Computed values

Formula; System; Method; Result
intermediate of the gas-phase ligand exchange Rh(acac)(cod) + Al(CH3)2Cl → Rh(cod)Cl + Al(acac)(CH3)2; "singlet, with both the old and the new bonds; acac: acetylacetonate, cod: 1,5-cyclooctadiene"; ωB97X-D3(BJ); "relative entropy at 298 K and 1 bar (vs. separated reactants) -187.1 J/(mol K); Hirshfeld partial charge summed over the first reactant's atoms 0.19 e"
precursor complex in the gas-phase ligand metathesis of PtF6 with In(CH3)3 giving Pt(CH3)F5 and In(CH3)2F; in the S = 1 spin state; ωB97X-D3(BJ); "relative entropy at 298 K and 1 bar (vs. separated reactants) -136.6 J/(mol K); d(F–In) of the additional bond between the reactants 2.14 Å; F-In Mayer bond order (extra bond between the reactants) 0.43; Hirshfeld partial charge summed over the first reactant's atoms -0.87 e; net spin population (α − β) on the first reactant moiety 0.05"
reactant complex (RC) of the protolysis TaBr5(g) + PH3(g) → Ta(PH2)Br4(g) + HBr(g); calculated as a singlet; ωB97X-D3(BJ); "relative entropy at 298 K and 1 bar (vs. separated reactants) -150.4 J/(mol K); Hirshfeld partial charge summed over the first reactant's atoms -0.24 e"
reactant complex of the gas-phase protolysis Sc(MeCp)3 + CH3OH → Sc(CH3O)(MeCp)2 + MeCpH; "singlet; MeCpH: 1-methylcyclopentadiene"; ωB97X-D3(BJ); "relative entropy at 298 K and 1 bar (vs. separated reactants) -168.8 J/(mol K); Hirshfeld partial charge summed over the first reactant's atoms -0.13 e"
intermediate in the gas-phase formation of PtClF5 and BCl2F from PtF6 and BCl3 via ligand exchange; triplet, whose only reacting bonds are the old Pt-F and the new B-F; ωB97X-D3(BJ); "relative entropy at 298 K and 1 bar (vs. separated reactants) -124.2 J/(mol K); d(F–B) of the additional bond between the reactants 1.57 Å; F-B Mayer bond order (extra bond between the reactants) 0.68; Hirshfeld partial charge summed over the first reactant's atoms 0.05 e; net spin population (α − β) on the first reactant moiety 1.00"
precursor complex in the gas-phase ligand metathesis of Nb(CH3O)5 with AlCl3 giving Nb(CH3O)4Cl and Al(CH3O)Cl2; calculated as a singlet; ωB97X-D3(BJ); "relative entropy at 298 K and 1 bar (vs. separated reactants) -184.9 J/(mol K); Hirshfeld partial charge summed over the first reactant's atoms 0.38 e"
the reactant complex of the gas-phase oxidative addition Ru(CH2CHCH2)2 + Si2H6 → Ru(CH2CHCH2)2(SiH3)2; singlet; ωB97X-D3(BJ); "relative entropy at 298 K and 1 bar (vs. separated reactants) -172.4 J/(mol K); d(Ru–H) of the additional bond between the reactants 1.63 Å; Ru-H Mayer bond order (extra bond between the reactants) 0.57; Hirshfeld partial charge summed over the first reactant's atoms 0.22 e"
prereaction complex for the insertion InF3(g) + SiF2(g) → In(SiF3)F2(g); calculated as a singlet; ωB97X-D3(BJ); "relative entropy at 298 K and 1 bar (vs. separated reactants) -158.4 J/(mol K); d(In–F) of the additional bond between the reactants 2.11 Å; In-F Mayer bond order (extra bond between the reactants) 0.37; Hirshfeld partial charge summed over the first reactant's atoms 0.08 e"
post-reaction complex of the gas-phase protolysis Mo(OH)F5 + H2O → Mo(OH)2F4 + HF; calculated as a singlet; ωB97X-D3(BJ); "relative entropy at 298 K and 1 bar (vs. separated reactants) -158.5 J/(mol K); Hirshfeld partial charge summed over the first reactant's atoms -0.04 e"
product complex of the vapor-phase ligand redistribution NiCl2 + Zn(C2H5)2 → Ni(C2H5)Cl + Zn(C2H5)Cl; in the S = 1 spin state; ωB97X-D3(BJ); "relative entropy at 298 K and 1 bar (vs. separated reactants) -137.0 J/(mol K); d(Cl–Zn) of the additional bond between the reactants 2.33 Å; Cl-Zn Mayer bond order (extra bond between the reactants) 0.52; Hirshfeld partial charge summed over the first reactant's atoms -0.13 e; net spin population (α − β) on the first reactant moiety 1.73"
product complex of the gas-phase ligand exchange Cu(iPr-amd) + SiH2I2 → CuI + SiH2IN(C(CH3)(NCH(CH3)2))(CH(CH3)2); "singlet; iPr-amd: N,N'-diisopropylacetamidinate"; ωB97X-D3(BJ); "relative entropy at 298 K and 1 bar (vs. separated reactants) -188.4 J/(mol K); d(Cu–I) of the additional bond between the reactants 2.47 Å; Cu-I Mayer bond order (extra bond between the reactants) 0.68; Hirshfeld partial charge summed over the first reactant's atoms 0.40 e"
product complex of the gas-phase protolysis Ir(cod)Cp + HI → Ir(cod)I + CpH; "singlet; cod: 1,5-cyclooctadiene"; ωB97X-D3(BJ); "relative entropy at 298 K and 1 bar (vs. separated reactants) -165.6 J/(mol K); Hirshfeld partial charge summed over the first reactant's atoms 0.22 e"
the reactant complex of the gas-phase abstraction Ni(Me-amd)2 + CH3 → Ni(CH3NC(CH3)NCH2)(Me-amd) + CH4; "doublet; Me-amd: N,N'-dimethylacetamidinate"; ωB97X-D3(BJ); "relative entropy at 298 K and 1 bar (vs. separated reactants) -156.1 J/(mol K); d(Ni–C) of the additional bond between the reactants 1.91 Å; Ni-C Mayer bond order (extra bond between the reactants) 0.93; Hirshfeld partial charge summed over the first reactant's atoms 0.02 e; net spin population (α − β) on the first reactant moiety 1.05"
reactant complex of the gas-phase reaction Ru(cyclo[CHCHCHCHN])(EtCp) + C6H5OH → Ru(OC6H5)(cyclo[CHCHCHCHN]) + EtCpH; "singlet; second reactant: a molecular model of a phenolic hydroxyl; surface modeled: an oxidised carbon mask, or a resist; EtCpH: 1-ethylcyclopentadiene"; ωB97X-D3(BJ); "relative entropy at 298 K and 1 bar (vs. separated reactants) -184.1 J/(mol K); Hirshfeld partial charge summed over the first reactant's atoms 0.10 e"
reactant complex of the gas-phase ligand exchange Co(tmeda)Cl2 + Al(CH3)3 → Co(tmeda)(CH3)Cl + Al(CH3)2Cl; "quartet; tmeda: tetramethylethylenediamine"; ωB97X-D3(BJ); "relative entropy at 298 K and 1 bar (vs. separated reactants) -179.7 J/(mol K); Hirshfeld partial charge summed over the first reactant's atoms 0.33 e; net spin population (α − β) on the first reactant moiety 2.98"
the reactant complex of the gas-phase protolysis Pt(MeCp)(CH3)Cl2 + HCl → Pt(MeCp)Cl3 + CH4; singlet; ωB97X-D3(BJ); "relative entropy at 298 K and 1 bar (vs. separated reactants) -134.4 J/(mol K); Hirshfeld partial charge summed over the first reactant's atoms 0.08 e"
the product complex of the gas-phase protolysis RhCp(CO)2 + HBr → RhBr(CO)2 + CpH; singlet; ωB97X-D3(BJ); "relative entropy at 298 K and 1 bar (vs. separated reactants) -139.9 J/(mol K); Hirshfeld partial charge summed over the first reactant's atoms 0.27 e"
product complex of the vapor-phase ligand redistribution WOF4 + Ga(CH3)3 → WO(CH3)F3 + Ga(CH3)2F; calculated as a singlet; ωB97X-D3(BJ) (ωB97X-V for some structures); relative entropy at 298 K and 1 bar (vs. separated reactants) -166.4 J/(mol K)
post-reaction complex of the gas-phase protolysis WBr4F + HF → WBr3F2 + HBr; total electron spin 1/2; ωB97X-D3(BJ); "relative entropy at 298 K and 1 bar (vs. separated reactants) -130.1 J/(mol K); Hirshfeld partial charge summed over the first reactant's atoms 0.04 e; net spin population (α − β) on the first reactant moiety 1.00"
reactant complex (RC) of the protolysis AlH(CH3)2(g) + H2O2(g) → AlH(CH3)(OOH)(g) + CH4(g); calculated as a singlet; ωB97X-D3(BJ); "relative entropy at 298 K and 1 bar (vs. separated reactants) -162.7 J/(mol K); Hirshfeld partial charge summed over the first reactant's atoms -0.18 e"
reactant complex of the gas-phase insertion ScCp2Cl + SiCl2 → Sc(SiCl3)Cp2; calculated as a singlet; ωB97X-D3(BJ); "relative entropy at 298 K and 1 bar (vs. separated reactants) -201.0 J/(mol K); d(Sc–Cl) of the additional bond between the reactants 2.58 Å; Sc-Cl Mayer bond order (extra bond between the reactants) 0.51; Hirshfeld partial charge summed over the first reactant's atoms 0.10 e"
the reactant complex of the gas-phase protolysis Cu(dmap)2 + N2H4 → Cu(NH2NH)(dmap) + Hdmap; "doublet; Hdmap: 1-dimethylamino-2-propanol, dmap: 1-dimethylamino-2-propoxide"; ωB97X-D3(BJ); "relative entropy at 298 K and 1 bar (vs. separated reactants) -161.4 J/(mol K); Hirshfeld partial charge summed over the first reactant's atoms -0.05 e; net spin population (α − β) on the first reactant moiety 1.00"
reactant complex of the gas-phase abstraction Ti(CH3CH(CH3)O)4 + H → Ti(CH3CH(CH3)O)3(CH3C(CH3)O) + H2; total electron spin 1/2; ωB97X-D3(BJ); "relative entropy at 298 K and 1 bar (vs. separated reactants) -70.9 J/(mol K); Hirshfeld partial charge summed over the first reactant's atoms -0.03 e; net spin population (α − β) on the first reactant moiety 0.05"
an intermediate of the gas-phase reaction Al(CH3CH(CH3)O)(CH3)2 + Si(OH)3(Si(OH)3) → Al(CH3CH(CH3)O)(Si(OH)3)(CH3) + Si(OH)3(CH3); "singlet, whose only reacting bonds are the old Si-Si and the new Si-C; second reactant: a molecular model of an oxygen vacancy, which is an Si-Si bond; surface modeled: silica"; ωB97X-D3(BJ); "relative entropy at 298 K and 1 bar (vs. separated reactants) -236.3 J/(mol K); length of the shorter additional bond between the reactants (Al-O) 1.83 Å; MBO(Al–O) for the shorter additional inter-reactant bond 0.73; d(Al–O) of the longer extra bond linking the two reactants 1.86 Å; Al-O Mayer bond index for the longer of the additional bonds between the reactant fragments 0.61; Hirshfeld partial charge summed over the first reactant's atoms 0.01 e"